When rock-salt yttrium nitride (+2.4% shear, axes [001] and [110]) is calculated with hybrid DFT (HSE06) (remark: without LO-TO splitting), the highest zone-center phonon frequency is 206 cm⁻¹.
When ordered Mg$_{2}$Ge$_{0.5}$Sn$_{0.5}$ (R$\bar{3}$m) is calculated with DFT (r2SCAN), the lattice constant a is 4.640 Å, the lattice constant c is 22.69 Å, the density is 3.398 g/cm³ and the mean distance to the nearest neighbour is 2.796 Å.
When CoCu5 (P4/mmm) (+2.25% uniaxial strain along [001]) is calculated with DFT (r2SCAN), the net magnetic moment is 0.31 μB per atom.
We ran DFT (PBEsol) on In2Al5As4P3 (R3m) and found that its bulk modulus is 72 GPa.
When CaZn$_{2}$Al (R$\bar{3}$m) (with the lattice vectors of CaCu$_{2}$Al) is calculated with r2SCAN+D3(BJ), the density of states within about 0.2 eV of the Fermi level is 0.393 states/eV per atom and the mean Fermi velocity is 7.491 10⁵ m/s.
We ran DFT (LDA) on Ge$_{7}$C (Cm) (with the lattice vectors of Si$_{7}$C) and found that its calculated band gap is 0.00 eV.
When Fe$_{6}$AlGe (P4/mmm) is calculated with LDA (VWN), the net magnetic moment is 1.65 μB per atom.
We ran vdW-DF3-opt1 on Mg$_{3}$HgZn$_{4}$Se$_{8}$ (P3m1) (remark: doubtful: it includes the strain energy of another functional's geometry) and found that its formation energy is -0.80 eV per atom.
We ran DFT (PBEsol) on RbMg$_{4}$P$_{2}$Bi (P4/mmm) (remark: doubtful) and found that its mean electronic relative permittivity is 8.173 and its long-wavelength refractive index (mean over directions) is 2.859.
When AlB$_{2}$P$_{2}$As (Imm2) is calculated with mTASK, the calculated band gap is 0.86 eV.
We ran r2SCAN+SOC on Cd2ZrN2 (P-3m1) and found that its formation energy is -0.67 eV per atom.
When KTlIn$_{2}$F$_{4}$ (Pm) is calculated with MS0, the volume is 19.7 Å³ per atom.
We ran hybrid DFT (HSE06) on Sc$_{2}$Te (P$\bar{3}$m1) (remark: doubtful: it includes the strain energy of another functional's geometry) and found that its formation energy is -0.72 eV per atom.
When Ba$_{2}$InO$_{3}$F (P4/nmm) is calculated with HISS, the lowest optical phonon at the zone centre (negative if imaginary) is 42.87 cm⁻¹.
When H$_{4}$NI (P4/nmm) is calculated with LAK (remark: doubtful: it includes the strain energy of another functional's geometry), the formation energy is -0.54 eV per atom. Experimentally, H4NI (Fm-3m) has a formation enthalpy of -201.4 kJ/mol (298 K).
When In$_{2}$Ga$_{3}$AsBi$_{4}$ (Imm2) is calculated with PET-OMat-S (machine-learned potential), the formation energy is 0.01 eV per atom.
When SnZr2S3Se3 (P3m1) is calculated with DFT (LDA), the volume is 22.5 Å³ per atom.
When CaCdAsH (P6$_{3}$mc) (with the lattice vectors of CaCdPH) is calculated with MS-B86bl, the calculated smallest direct gap is 1.580 eV.
When LaFe$_{2}$SiP (I4mm) is calculated with RPA@r2SCAN, the formation energy is -0.74 eV per atom.
When AgNaSn2F6 (R3) is calculated with SCAN+rVV10 (remark: doubtful: it includes the strain energy of another functional's geometry), the formation energy is -2.28 eV per atom.
We ran DFT (r2SCAN) on Lu$_{2}$SnSe (R$\bar{3}$m) and found that its calculated band gap is 0.00 eV.
When Hf$_{2}$Ti$_{3}$Pt (R$\bar{3}$m) is calculated with DFT (PBEsol) (remark: without LO-TO splitting), the highest zone-center phonon frequency is 365 cm⁻¹.
When SnGe$_{5}$ (Imm2) ((010) in-plane biaxial strain of +4.5%) is calculated with LDA+SOC, the density of states within about 0.2 eV of the Fermi level is 0.084 states/eV per atom.
When HfPtCuZn (F$\bar{4}$3m) (with the lattice vectors of TaPtCuZn) is calculated with DFT (r2SCAN), the lowest optical phonon at the zone centre (negative if imaginary) is 116.7 cm⁻¹.